First-principles data

formula, system, functional, result
the reactant complex of the gas-phase ligand exchange Rh(CH2CHCH2)3 + AlH3 → RhH(CH2CHCH2)2 + AlH2(CH2CHCH2), singlet, ωB97X-D3(BJ), scissile Rh–C bond distance 2.17 Å; Mayer bond order (MBO) of the Rh–C bond cleaved during the reaction 1.76; scissile Al–H bond distance 1.61 Å; Mayer bond order (MBO) of the Al–H bond cleaved during the reaction 0.93; distance between the Rh and H atoms that become bonded in the reaction 3.46 Å; MBO of the Rh–H bond that forms in the reaction 0.00
gaseous Rh(CO)2⁻, "singlet, anion of: dicarbonylrhodium", ωB97X-D3(BJ), centre-to-ligand Rh–C distance 1.831 Å; θ(C–Rh–C) 124 degrees
transition state of the gas-phase ligand exchange Rh(C2H4)2Cp + AlCl3 → Rh(C2H4)2Cl + AlCpCl2, reaction step 1 of 2 on the singlet potential energy surface, ωB97X-D3(BJ), scissile Rh–C bond distance 2.20 Å; Mayer bond order (MBO) of the Rh–C bond cleaved during the reaction 1.19; scissile Al–Cl bond distance 2.17 Å; Mayer bond order (MBO) of the Al–Cl bond cleaved during the reaction 0.85; distance between the Rh and Cl atoms that become bonded in the reaction 2.61 Å; MBO of the Rh–Cl bond that forms in the reaction 0.36
activated complex through which Rh(CH2CHCH2)3 and SiH2Cl2 exchange ligands in the gas phase to form Rh(CH2CHCH2)2Cl and SiH2ClCH2CHCH2, on the singlet potential energy surface, ωB97X-D3(BJ), r_Rh–C (breaking bond) 2.36 Å; MBO of the breaking Rh–C bond 0.77; r_Si–Cl (breaking bond) 2.34 Å; MBO of the breaking Si–Cl bond 0.70; length of the forming Rh–Cl bond 3.41 Å; Mayer bond order of the forming Rh-Cl bond 0.12
gas-phase protolysis Rh(cod)Cp + HI → Rh(cod)I + CpH, "cod: 1,5-cyclooctadiene", ωB97X-D3(BJ), length of the reacting Rh–C bond in the first reactant 2.22 Å; MBO of the reacting Rh–C bond in reactant 1 1.81; Hirshfeld charge of Rh in the first reactant 0.35 e; R_H–I (reacting bond in reactant 2) 1.61 Å; Mayer bond order of the reacting H-I bond in the second reactant 0.99
ligand redistribution RhCl(CO)2(g) + Al(C2H5)3(g) → Rh(C2H5)(CO)2(g) + Al(C2H5)2Cl(g), -, ωB97X-D3(BJ), r(Rh–C) for the bond formed in the first product 2.05 Å; BO_Mayer(Rh–C) of the new bond in product 1 0.75; Hirshfeld charge of Rh in the first product 0.14 e; new Al–Cl bond length in the second product 2.11 Å; Mayer bond index for the Al-Cl bond formed in the second product 1.14; q_Hirshfeld(Al) in product 2 0.56 e
ligand redistribution Rh(CH2CHCH2)(CO)2(g) + Al(CH3)3(g) → Rh(CH3)(CO)2(g) + Al(CH2CHCH2)(CH3)2(g), -, ωB97X-D3(BJ), length of the reacting Rh–C bond in the first reactant 2.17 Å; MBO of the reacting Rh–C bond in reactant 1 1.51; Hirshfeld charge of Rh in the first reactant 0.16 e; R_Al–C (reacting bond in reactant 2) 1.96 Å; Mayer bond order of the reacting Al-C bond in the second reactant 1.05; Hirshfeld charge of the aluminum atom in the second reactant 0.59 e
product complex of the gas-phase ligand exchange Rh(CH2CHCH2)(CO)2 + SiH3N(CH3)2 → Rh(N(CH3)2)(CO)2 + SiH3CH2CHCH2, multiplicity = 1, ωB97X-D3(BJ), scissile Rh–C bond distance 2.33 Å; Mayer bond order (MBO) of the Rh–C bond cleaved during the reaction 0.76; scissile Si–N bond distance 2.26 Å; Mayer bond order (MBO) of the Si–N bond cleaved during the reaction 0.34; distance between the Rh and N atoms that become bonded in the reaction 2.07 Å; MBO of the Rh–N bond that forms in the reaction 0.49